rev-vdW-DF2//r²SCAN+rVV10 gives the ligand transfer F* + Sn(acac)2 → acac* + SnF(acac), which hands acac to a top Al atom (originally bonded to 5 F) on five-coordinate site of α-AlF3(01-12) (1.92 nm² surface cell) (remark: not checked against measurements) a ΔE of the deepest bound state found vs. the separated reactants of -3.75 eV and a ΔE from the most strongly bound state found to the isolated products of 2.42 eV.